DFT results

r²SCAN+rVV10 gives CoNb3Se8 in Pmm2 a nearest neighbours (Co–Se) of 2.35 Å and a nearest neighbours (Nb–Se) of 2.59 Å.
r2SCAN predicts that BaAgZn3 in Fmm2 has a nearest neighbours (Zn–Zn) of 2.59 Å, a nearest neighbours (Ag–Zn) of 2.69 Å and a nearest neighbours (Ba–Ag) of 3.43 Å.
r2SCAN predicts that Au5Si in Cm has a nearest neighbours (Au–Si) of 2.49 Å and a nearest neighbours (Au–Au) of 2.88 Å.
r²SCAN+U predicts that Tl3V2F7 in I4/mmm has a nearest neighbours (V–F) of 2.06 Å and a nearest neighbours (Tl–F) of 2.80 Å.
r2SCAN gives Mo12Ga2AlSi in Pmmm a nearest neighbours (Mo–Mo) of 2.44 Å, a nearest neighbours (Mo–Si) of 2.73 Å, a nearest neighbours (Mo–Al) of 2.75 Å and a nearest neighbours (Mo–Ga) of 2.75 Å.
r2SCAN predicts that AgHg4F10 in C2/m has a nearest neighbours (Ag–F) of 2.06 Å and a nearest neighbours (Hg–F) of 2.32 Å.
r2SCAN gives half-Heusler TaIrGe a nearest neighbours (Ir–Ge) of 2.59 Å and a nearest neighbours (Ta–Ir) of 2.59 Å.
r2SCAN predicts that AuZn5 in Cm has a nearest neighbours (Zn–Zn) of 2.63 Å and a nearest neighbours (Au–Zn) of 2.67 Å.
r2SCAN gives Mo3Cr3Ga2 in Pmm2 a nearest neighbours (Mo–Cr) of 2.37 Å, a nearest neighbours (Cr–Cr) of 2.39 Å, a nearest neighbours (Mo–Mo) of 2.43 Å and a nearest neighbours (Cr–Ga) of 2.66 Å.
r2SCAN gives Ca2AcBiO6 in R3 a nearest neighbours (Bi–O) of 2.12 Å, a nearest neighbours (Ca–O) of 2.29 Å and a nearest neighbours (Ac–O) of 2.41 Å.
r2SCAN predicts that Y5Pd4Pt in P4/mmm has a nearest neighbours (Y–Pt) of 3.01 Å and a nearest neighbours (Y–Pd) of 3.02 Å.
r²SCAN+rVV10 gives CsRb2OCl in Amm2 a nearest neighbours (Rb–O) of 2.70 Å, a nearest neighbours (Cs–O) of 2.79 Å and a nearest neighbours (Rb–Cl) of 3.35 Å.
r2SCAN predicts that Sc4InSbN2 in P-6m2 has a nearest neighbours (Sc–N) of 2.23 Å, a nearest neighbours (Sc–Sb) of 3.02 Å and a nearest neighbours (Sc–In) of 3.13 Å.
r2SCAN gives SrCo2GeP in I4mm a nearest neighbours (Co–P) of 2.17 Å, a nearest neighbours (Co–Ge) of 2.32 Å and a nearest neighbours (Sr–P) of 3.19 Å.
r2SCAN gives Ba2In4GaGe3 in P-4m2 a nearest neighbours (In–Ge) of 2.73 Å, a nearest neighbours (In–Ga) of 2.83 Å and a nearest neighbours (Ba–Ga) of 3.57 Å.
r2SCAN gives Zr6WIr5 in Immm a nearest neighbours (Zr–Ir) of 2.78 Å and a nearest neighbours (Zr–W) of 2.86 Å.
r2SCAN gives SrLaPd4In2 in P-6m2 a nearest neighbours (Pd–In) of 2.73 Å, a nearest neighbours (La–Pd) of 2.96 Å and a nearest neighbours (Sr–Pd) of 3.22 Å.
r2SCAN predicts that SrPdF6 in R-3m has a nearest neighbours (Pd–F) of 1.91 Å and a nearest neighbours (Sr–F) of 2.69 Å.
r2SCAN predicts that Sc2RuZnC in P4/mmm has a nearest neighbours (Ru–C) of 1.93 Å, a nearest neighbours (Sc–C) of 2.27 Å and a nearest neighbours (Sc–Zn) of 2.98 Å.
r2SCAN gives NbCoSn in F-43m a nearest neighbours (Co–Sn) of 2.57 Å and a nearest neighbours (Nb–Co) of 2.57 Å.
r2SCAN gives Li4P4O8N4H4·4H2O in P-1 a nearest neighbours (O–H) of 0.98 Å, a nearest neighbours (N–H) of 1.02 Å, a nearest neighbours (P–O) of 1.50 Å and a nearest neighbours (Li–O) of 1.90 Å.
r²SCAN+U gives Li4Ni3Sb(PO4)4 in Pm a nearest neighbours (P–O) of 1.51 Å, a nearest neighbours (Ni–O) of 1.97 Å, a nearest neighbours (Li–O) of 2.03 Å and a nearest neighbours (Sb–O) of 2.16 Å.
r2SCAN gives Sr6NiPt in P-31c a nearest neighbours (Sr–Ni) of 2.99 Å and a nearest neighbours (Sr–Pt) of 3.01 Å.
r2SCAN gives PdF2 (palladium(II) fluoride) in P3121 a nearest neighbours (Pd–F) of 1.98 Å.